* H-terminated Si(111) (one H per top-layer Si atom), O atom (in C5H9O2; bonded to C, and to Si of the surface; accepting an H bond from O) of reacted acetylacetone (enol) (turned into C5H9O2 (with H from the slab, on Si)), areal coverage of 0.87 per square nanometer: HSE06 ΔSCF on r²SCAN+rVV10 geometries (remark: other products may be lower) E_B(O 1s) (adsorbate-free surface E_vac = 0, calibrated to one experimental line) 536.32 eV
* Ru(0001) with one fcc-bound H atom per top-layer Ru atom, O atom (in C3H7O; bonded to C, and to 3 Ru of the surface) of reacted acetone (turned into C3H7O (with H from the slab, on Ru)), areal coverage of 0.99 per square nanometer: RPBE ΔSCF on r²SCAN+rVV10 geometries (remark: other products may be lower) O 1s XPS peak position on a Fermi-referenced binding-energy scale calibrated with one measured line 531.21 eV
* clean NiAl(110), O atom (bonded to C) of intact adsorbed CO, areal coverage of 1.08 per square nanometer: r²SCAN ΔSCF on r²SCAN+rVV10 geometries (remark: its lab check passed, but had no case like this) O 1s XPS peak position on a Fermi-referenced binding-energy scale calibrated with one measured line 532.39 eV
* bare Ta(110), O atom (in CO; bonded to C, and to 3 Ta of the surface) of the adsorbed product of the step Ru(dmbd)(CO)3 → Ru(dmbd)(CO)2* + CO* (dmbd = 2,3-dimethylbutadiene), coverage 0.81 per nm²: r²SCAN ΔSCF on r²SCAN+rVV10 geometries (remark: its lab check passed, but had no case like this; the product may have lower forms) O 1s XPS peak position on a Fermi-referenced binding-energy scale calibrated with one measured line 532.27 eV
* a-InGaZnO4 (6.9 OH/nm²), surface O atom (bonded to H and In, and to Al of the adsorbate; 0.4 Å above the adsorbate-free surface's top heavy atom) beside the adsorbed product of the step O-AlMeCl* + H2O → O-AlCl(OH)* + CH4 (earlier: AlMe2Cl monomer binds at O-H and loses Me as CH4), areal coverage of 0.86 per square nanometer: PBEsol ΔSCF on r²SCAN+rVV10 geometries (remark: its lab check passed, but had no case like this; one small patch, and a learned potential made the glass; the surface is metastable, as it has a lower form; the product may have lower forms) E_B(O 1s) (adsorbate-free surface E_vac = 0, calibrated to one experimental line) 537.71 eV, O 1s CLS relative to the substrate component 3.07 eV
* monoclinic HfO2(-111) hydroxylated to 2.3 bridged and 2.3 terminal OH groups/nm², surface O atom (bonded to Hf, and to Hf of the adsorbate; accepting an H bond from O; level with the adsorbate-free surface's top heavy atom) beside the adsorbed product of the step O-H* + Hf(MeCp)2Me(OMe) → O-Hf(MeCp)Me(OMe)* + MeCpH, areal coverage of 0.76 per square nanometer: HSE06 ΔSCF on r²SCAN+rVV10 geometries (remark: its lab check passed, but had no case like this; the product may have lower forms) E_B(O 1s) (adsorbate-free surface E_vac = 0, calibrated to one experimental line) 534.71 eV, O 1s CLS relative to the substrate component -0.48 eV
* OH-terminated α-cristobalite SiO2(101) bearing 4.9 single Si–OH groups per square nanometer, surface O atom (bonded to Si, and to Hf of the adsorbate; 0.4 Å below the adsorbate-free surface's top heavy atom) beside the adsorbed product of the step O-H* + Hf(OEt)4 → O-Hf(OEt)3* + EtOH, areal coverage of 0.61 per square nanometer: PBEsol ΔSCF on r²SCAN+rVV10 geometries (remark: its lab check passed, but had no case like this; the product may have lower forms) E_B(O 1s) (adsorbate-free surface E_vac = 0, calibrated to one experimental line) 536.59 eV, O 1s CLS relative to the substrate component -1.35 eV
* TiN(111), with a full layer of O in the places of the next N, and H on one O in three, surface O atom (bonded to H and 3 Ti; donating an H bond to O, donating an H bond to S; 0.1 Å below the adsorbate-free surface's top heavy atom) beside reacted MeSO3H (split into CH3O3S (with no bond to the surface) and H (on O)), coverage 1.08 per nm²: r²SCAN ΔSCF on r²SCAN+rVV10 geometries (remark: its lab check passed, but had no case like this; an idealized termination; other products may be lower) O 1s XPS peak position on a Fermi-referenced binding-energy scale calibrated with one measured line 531.43 eV